Calculated properties

Task: estimate the HSE result for a (100) slab of CuGeO3 (No. 14) (outermost layer half a plane of O, subsurface half a plane of Ge, half a plane of O and O, from the bulk band edges).
Answer: IP 8.0 eV